* dinickel silicide (Pnma, no. 62), boron trapped by the nickel vacancy, the lowest of the inequivalent Ni sites, B next to 8 Ni, one Si atom moved from its own site to a site of Ni, including the vacancy's formation, B taken from α-rhombohedral B, removed Ni referred to the pure element: r2SCAN+rVV10 on rescaled r2SCAN geometries (remark: not checked against measurements) energy of solution ΔE_sol (ZPE not included) 2.58 eV
* amorphous In-Zn oxide (In:Zn = 1:2), O atom (bonded to 2 In and 2 Zn; 2.90 Å from the defect) at interstitial H (charge +1; as a hydroxyl; nearest metals Zn at 2.4 Å, Zn at 2.4 Å, Zn at 2.5 Å, Zn at 2.6 Å and In at 2.6 Å): r²SCAN (remark: such values missed their lab check; a learned potential made the glass) nuclear quadrupole coupling constant C_Q of ¹⁷O -2.36 MHz, quadrupolar asymmetry 0.55
* BaTiO₃ in the perovskite structure with 2 Na and 2 Ta substituting for Ba and Ti, respectively, per 8 f.u., a single stress-free quasirandom cell with Cm symmetry, pseudocubic lattice constants a ≤ b ≤ c: r2SCAN+rVV10 (remark: not checked against measurements; the cell is polar, so this may be a frozen ferroelectric's response; includes local shifts around the defects) point-charge polarization with formal ionic charges 19.7 μC/cm2
* reaction Ni(CO)₄* → Ni(CO)₃* + CO* on Si-terminated NiSi₂(111) precovered with 2.6 N(CH₃)₂ per nm², periodic surface cell of 1.15 square nanometres: rev-vdW-DF2 (remark: this method missed its lab check on clean surfaces' barriers) E_TS − E(gas-phase reactant) 0.40 eV
* CCHCH2CHCCH2CH2CO adsorbed on Pt(111): rev-vdW-DF2 (remark: this method missed its lab check) formation energy referenced to gas-phase CH₄, H₂O and H₂ 6.96 eV
* amorphous Ga-Zn oxide (Ga:Zn = 1:1), H atom (neighbours Ga at 1.65 Å (which has 2 O), Zn at 1.73 Å (3 O); nearest O at 2.62 and 2.63 Å) at an O vacancy holding one H (charge -1; as H on metal; the missing O was bonded to 2 Ga and 1 Zn; nearest metals Ga at 1.2 Å, Ga at 1.7 Å, Zn at 2.7 Å, Ga at 3.5 Å and Zn at 3.6 Å): r²SCAN (remark: such values missed their lab check, which had only other elements; a learned potential made the glass; metals trap two of the electrons) ²H quadrupolar coupling constant (C_Q) 0.079 MHz, quadrupolar asymmetry 0.25
* indium gallium oxide (amorphous, 3 In per 1 Ga), metal with the most spin at an O vacancy (charge +1): r²SCAN (remark: not checked against measurements; a learned potential made the glass; this method's Ga and In couplings were 30 to 70% too small in two measured radicals; the isotropic part lacks core polarization; such forms are almost never the stable ones; some sites may ionize in a larger cell) average ⁶⁹Ga A_iso over 10 sites where that is Ga 1576 MHz, lowest isotropic ⁶⁹Ga hyperfine coupling constant among 10 sites where that is Ga 991 MHz, maximum Fermi contact coupling A_iso of ⁶⁹Ga over the 10 sites where that is Ga 2249 MHz, A_iso of ⁶⁹Ga, 1σ scatter over 10 sites where that is Ga 423 MHz
* gaseous Co(acac)(C4H6), name: (acetylacetonato)(butadiene)cobalt: ωB97M-V//ωB97X-D3(BJ) (remark: not checked against measurements; spin-contaminated) vertical ionisation energy (VIE) 7.11 eV
* molybdenum (Im3̄m, no. 229), pair formed by an off-center F_Mo substitutional defect and an interstitial C atom, supercell: 108 sites, separation: 3.02 Å, shared host neighbors: 2, Mo neighbors: 6 for C, 5 for F: PBEsol on rescaled r2SCAN geometries (remark: not checked against measurements; may include binding to the vacancy beside F; the interaction reaches far, so further shells and periodic images may matter) E_bind (> 0 attractive, < 0 repulsive) 0.173 eV
* amorphous multicomponent oxide with In, Ga and Zn cations in a mole ratio of 1:2:1, O atom (bonded to 1 In, 1 Ga and 1 Zn; 2.81 Å from the defect) at an O vacancy (charge 0; the missing O was bonded to 2 Ga and 1 Zn; nearest metals Ga at 1.6 Å, Ga at 1.9 Å, Zn at 2.6 Å, Ga at 3.0 Å and Ga at 3.1 Å): HSE06 on r2SCAN geometries (remark: such values missed their lab check; a learned potential made the glass) nuclear quadrupole coupling constant C_Q of ¹⁷O 5.13 MHz
* gas-phase dissociative electron attachment e⁻ + Si(OMe)3(Me-amd) → Si(OMe)3⁻ + Me-amd, Me-amd: N,N'-dimethylacetamidinato: PBE0-D3(BJ)//ωB97X-D3(BJ) (remark: not checked against measurements) thermodynamic energy threshold E_thr at 0 K 2.89 eV
* interstitial H in non-crystalline In-Sn oxide of metal ratio In:Sn = 9:1, 153-atom model no. 3: r²SCAN (remark: a learned potential made the glass; the activation energy is too high, to judge by measurements on In-Ga-Zn oxides) activation energy for long-range migration out of the deepest trap site, charge +1 1.33 eV
* tetragonal strontium titanate, Tc dopant on a Ti site, spin-polarized, total moment 0 μB at charge state +3 and 1 μB at charge state +2: r2SCAN + one-dimensional multiphonon theory with HSE06 coupling (remark: depends on the cell's size; may include a distortion of the host itself; from an extrapolated curve; other routes probably dominate; such values missed their lab check badly, and real capture can be far faster) electron-capture cross section of the +3 charge state at 300 K, direct multiphonon process 3.9e-17 cm²
* α-cristobalite SiO2(101) with 2.4 OSiMe3 and 2.4 OH per nm², O atom (in a molecule with no bond to the surface; bonded to P; accepting an H bond from O) of intact adsorbed BuPO3H2, coverage 0.61 per nm²: HSE06 ΔSCF on r2SCAN+rVV10 geometries (remark: its lab check passed, but had no case like this; one of several forms of this termination) BE(O 1s) relative to E_vac of the surface prior to adsorption (single-line experimental calibration) 535.79 eV, ΔBE(O 1s) vs. the substrate peak -1.44 eV
* Co(acac)2(ads) + O(ads) → Co(acac)(ads) + CH₃C(O)₂CHC(CH₃)O(ads) on Co(0001), acac: acetylacetonate: harmonic transition-state theory on RPBE//rev-vdW-DF2 (remark: only an estimate, as no saddle converged) base-10 logarithm of the per-site forward rate constant in s⁻¹ at 200 °C and unit coverages -13.9, base-10 logarithm of the per-site forward rate constant in s⁻¹ at 300 °C and unit coverages -9.2, base-10 logarithm of the per-site forward rate constant in s⁻¹ at 400 °C and unit coverages -6.0, base-10 logarithm of the per-site reverse rate constant in s⁻¹ at 300 °C and unit coverages -3.5
* inward diffusion of O at the Sc-terminated ScSi(010) surface, axes c < a < b, 1.7 O atoms/nm², from its most stable site up to 2.15 Å deep to that 2.15 to 4.3 Å deep: r2SCAN+rVV10 + harmonic transition-state theory on rescaled rev-vdW-DF2 geometries and vibrations (remark: not checked against measurements; run without spin, though it may be magnetic) log₁₀ rate constant (s⁻¹) at 200 °C 9.5, log₁₀ rate constant (s⁻¹) at 300 °C 10.2, log₁₀ rate constant (s⁻¹) at 400 °C 10.6
* short-circuited RuO₂(100)/HfO₂(001)/RuO₂(100) capacitor with a polar Pca2_1 film and O-terminated electrodes, 8 cation planes thick, rutile RuO2 strained to fit the film, abrupt single-domain model, polarization counted from cubic fluorite, polarized from bottom to top, with one O moved from the film's outermost layer into the electrode at the top interface, one per 79 Å², neutral cell: LDA on r2SCAN+rVV10 geometries (remark: the same calculation in r2SCAN+rVV10 missed its lab check; an electrode reconstructed; an energy is sensitive to spin) energy change on moving that oxygen atom into the electrode 5.40 eV
* reaction Al(CH3CH(CH2)CH3)3Cl* + NiCl* → Al(CH3CH(CH2)CH3)2Cl* + Ni(CH3CH(CH2)CH3)Cl* on Al-terminated Ni2Al3(10-11): rev-vdW-DF2 (remark: this method puts whole depositions too far uphill) ΔE of reaction with adsorbates at infinite separation -0.53 eV
* MgAl2O4 spinel (Fd-3m), Zn on Al's site: r²SCAN shortest Zn–O separation, defect charge 0 1.96 Å, displacement of Zn from the lattice site in charge state 0 0.00 Å
* amorphous In-Zn oxide (In:Zn = 1:5), H atom (of a hydroxyl; nearest O at 1.011 and 1.58 Å; its O has Zn at 2.03 Å (which has 4 O), In at 2.24 Å (6 O), In at 2.26 Å (5 O)) at interstitial H (charge +1; as a hydroxyl; nearest metals Zn at 2.3 Å, Zn at 2.4 Å, In at 2.5 Å, In at 2.7 Å and Zn at 2.9 Å): LAK on r2SCAN geometries (remark: such values missed their lab check, which had only other elements; a learned potential made the glass) ²H quadrupolar coupling constant (C_Q) 0.163 MHz, quadrupolar asymmetry 0.07
* amorphous multicomponent oxide with In, Ga and Zn cations in a mole ratio of 3:1:1, O atom (neighbours Zn at 1.99 Å (which has 4 O), In at 2.15 Å (5 O), In at 2.15 Å (5 O), In at 2.17 Å (6 O); 2.56 Å from the defect) at an O vacancy (charge 0; the missing O was bonded to 4 In; nearest metals In at 1.8 Å, In at 2.1 Å, In at 2.4 Å, In at 2.6 Å and In at 3.8 Å), broadening width 1 eV, energies corrected to reproduce the experimental peak in ZnO: r2SCAN with a full core hole (remark: not checked against measurements; a learned potential made the glass) O K-edge absorption cross section at the 1st of 4 peaks 0.66 Mb, O K-edge absorption cross section at the 2nd of 4 peaks 0.67 Mb, O K-edge XANES peak cross-section (peak 3 of 4) 1.01 Mb, oxygen K-edge X-ray absorption cross section at peak 4 of 4 0.32 Mb
* elementary step SiHCl₃* → SiCl₃* + H* on the Si termination of TaSi₂(101̄2) at 15.7 nm⁻² F precoverage, periodic surface cell of 1.53 square nanometres: RPBE//rev-vdW-DF2 (remark: the surface itself rearranges; the layer rearranges into a lower form than its reference; the layer has a lower arrangement that the search missed; counts from the reactant's rearranged layer; the top may be too high, as its layer is in a higher form than the reactant's; the search may have missed a lower arrangement of the layer; may include a further rebuilding of the surface; the reactant is unbound in this method, so this means little) E_TS − E_IS, with the adsorbed reactant as initial state 2.47 eV
* o-hafnium oxide (Pca2₁, no. 29), Ta-H pair (Ta_Hf–Hᵢ), charge -3, spin 1/2, about C1 symmetry, nucleus: Ta with 1 H at 1.79 Å and 6 O at 2.11 to 2.35 Å, part of the defect and with the most spin: DD-PBE0 on HSE06 geometries (remark: the electron may be partly the host's own) spin-up minus spin-down electron count in the atom's Voronoi cell 0.645 electrons
* O at an interstitial site in a-Ga₂O₃: HSE06 (remark: a learned potential made the glass; not checked against measurements; it may sooner change its charge at most sites; a lower hop is often missed) standard deviation over sites of the lowest single-hop barrier (charge 0, the O-O bond passes to another pair of O) 0.24 eV